DFT results

At the DFT (PBEsol) level, a neutral N interstitial in HfVN2 [P3m1] (under +2.4% of biaxial strain in the (0001) plane, 36-atom cell) shows an electronic density of states near the Fermi level (within about 0.4 eV) of 0.508 states/eV per atom.
At the DFT (PBEsol) level, a Zn-on-In substitution (Zn_In) in InBSb2 [P-4m2, tetragonal] (25% Zn substitution) shows an electronic density of states near the Fermi level (within about 0.4 eV) of 0.221 states/eV per atom.